Crystal; Space group; Case; Theory; Remark; Surface energy [J/m2]
(001)-oriented Hf2ZrCN2 surface; I4/mmm; 6.9 Å thick; DFT (PBE); -; 1.30
rutile GeO2; P42/mnm; (100) surface, 8.9 Å film; DFT (PBEsol); -; 1.05
(11-20)-oriented CdZnTe2 surface; R3m; 6.8 Å thick; PW91; -; 0.26
(110)-oriented TiVSi4 surface; F222; 8.1 Å thick; DFT (PBE); -; 2.32
CsInTe3; P21/c; (010) surface, 19.9 Å film; DFT-LDA; doubtful: it includes the strain energy of another functional's geometry; 0.16
(11-20)-oriented NaSbSSe surface; R3m; 10.2 Å thick; DFT (PBE); -; 0.33
(11-20)-oriented InAlPSb surface; P3m1; 8.5 Å thick; r²SCAN+D3(BJ); doubtful: it includes the strain energy of another functional's geometry; 0.44
(110)-oriented LuNbO4 surface; I4_1/amd; 7.6 Å thick; r2SCAN meta-GGA; doubtful: it includes the strain energy of another functional's geometry; 0.93
Be3ZnSTeSe2; Cm; (010) surface, 7.6 Å film; DFT-LDA; doubtful: it includes the strain energy of another functional's geometry; 0.96
(11-20)-oriented delafossite PtCoO2 surface; -; 5.7 Å thick; rev-vdW-DF2; doubtful: it includes the strain energy of another functional's geometry; 2.00
Na3In; I4/mmm; (100) surface, 9.7 Å film; DFT (PBEsol); -; 0.33
(11-20)-oriented trigonal BaSi2 surface; P-3m1; 10.1 Å thick; DFT (PBE); doubtful: it includes the strain energy of another functional's geometry; 0.40
(11-20)-oriented Cd3ZnS2Se2 surface; R3m; 8.2 Å thick; PBE+D3; doubtful: it includes the strain energy of another functional's geometry; 0.48
(010)-oriented Cs4RbF5 surface; C2/m; 8.5 Å thick; DFT (PBE); -; 0.23
(010)-oriented PdAuSn8 surface; C222; 5.8 Å thick; optB88-vdW; doubtful: it includes the strain energy of another functional's geometry; 0.47
(110)-oriented LaBi2 surface; Cmce; 9.2 Å thick; DFT (PBEsol); -; 0.83